Computed values

Crystal; Space group; System; Theory; Result
tetragonal NbPt2Ni; I4/mmm; -; r2SCAN; "elastic constant C13 203.9 GPa; elastic constant C33 390.1 GPa; elastic constant C44 133.1 GPa; Poisson's ratio (Hill average) 0.310; longitudinal speed of sound in a polycrystal 5.173 km/s; transverse speed of sound in a polycrystal 2.713 km/s"
tetragonal Ni2CuSn; P4/mmm; at the lattice parameters of Pd2CuSn; PBEsol; "elastic constant C13 48.81 GPa; elastic constant C33 108.7 GPa; elastic constant C44 38.34 GPa; largest spin moment on one atom 0.000 μB; Poisson's ratio (Hill average) 0.280; longitudinal speed of sound in a polycrystal 3.735 km/s"
hexagonal SrAl2; P6/mmm; -; PBEsol; "elastic constant C13 31.84 GPa; elastic constant C33 23.80 GPa; elastic constant C44 40.04 GPa; Poisson's ratio (Hill average) 0.194; longitudinal speed of sound in a polycrystal 4.817 km/s; transverse speed of sound in a polycrystal 2.967 km/s"
tetragonal HfZrIr2Co2In2; P-4m2; -; LDA; "elastic constant C13 190.0 GPa; elastic constant C33 236.7 GPa; elastic constant C44 99.39 GPa; largest spin moment on one atom 0.782 μB; magnetocrystalline anisotropy (positive for an easy axis) -0.019 meV/atom; magnetocrystalline anisotropy per volume (positive for an easy axis) -0.198 MJ/m³"
BaLa2SnO6; R-3; -; WC; "elastic constant C13 35.79 GPa; elastic constant C33 123.0 GPa; elastic constant C44 29.29 GPa; Poisson's ratio (Hill average) 0.307; longitudinal speed of sound in a polycrystal 4.805 km/s; transverse speed of sound in a polycrystal 2.536 km/s"
rhombohedral CaSnC2O6; R-3; -; LDA; "elastic constant C13 73.41 GPa; elastic constant C33 79.61 GPa; elastic constant C44 30.17 GPa; Poisson's ratio (Hill average) 0.365; longitudinal speed of sound in a polycrystal 5.721 km/s; transverse speed of sound in a polycrystal 2.636 km/s"
hexagonal Ba2AgNiSb2; P-6m2; -; r2SCAN; "elastic constant C13 29.36 GPa; elastic constant C33 66.44 GPa; elastic constant C44 25.96 GPa; largest spin moment on one atom 0.281 μB; Poisson's ratio (Hill average) 0.287; longitudinal speed of sound in a polycrystal 3.595 km/s"
V2CrMn; P4/mmm; -; r2SCAN; "elastic constant C13 130.6 GPa; elastic constant C33 483.4 GPa; elastic constant C44 75.83 GPa; Poisson's ratio (Hill average) 0.312; longitudinal speed of sound in a polycrystal 7.318 km/s; transverse speed of sound in a polycrystal 3.826 km/s"
hexagonal RbAlSbH; P63mc; -; r2SCAN; "elastic constant C13 11.72 GPa; elastic constant C33 43.02 GPa; elastic constant C44 16.58 GPa; Poisson's ratio (Hill average) 0.229; longitudinal speed of sound in a polycrystal 3.909 km/s; transverse speed of sound in a polycrystal 2.316 km/s"
tetragonal SrPbCr2O8; I-4m2; -; PBEsol; "elastic constant C13 43.68 GPa; elastic constant C33 179.0 GPa; elastic constant C44 20.03 GPa; Poisson's ratio (Hill average) 0.369; longitudinal speed of sound in a polycrystal 4.353 km/s; transverse speed of sound in a polycrystal 1.986 km/s"
rhombohedral YIn3AlN5; R3m; -; r2SCAN; "elastic constant C13 87.69 GPa; elastic constant C33 280.6 GPa; elastic constant C44 10.79 GPa; Poisson's ratio (Hill average) 0.394"
hexagonal TaMoC2; P-6m2; -; HSEsol; "elastic constant C13 157.7 GPa; elastic constant C33 927.5 GPa; elastic constant C44 185.6 GPa; Poisson's ratio (Hill average) 0.256; longitudinal speed of sound in a polycrystal 7.385 km/s; transverse speed of sound in a polycrystal 4.229 km/s"
YCo2As2; I4/mmm; -; r2SCAN; "elastic constant C13 92.34 GPa; elastic constant C33 196.6 GPa; elastic constant C44 79.04 GPa; largest spin moment on one atom 0.932 μB; orbital moment of the most magnetic element 0.040 μB; Poisson's ratio (Hill average) 0.267"
tetragonal CsRbOsCl4Br2; I-4m2; -; PBEsol; "elastic constant C13 9.01 GPa; elastic constant C33 17.38 GPa; elastic constant C44 7.89 GPa; largest spin moment on one atom 1.220 μB; Poisson's ratio (Hill average) 0.275; longitudinal speed of sound in a polycrystal 2.181 km/s"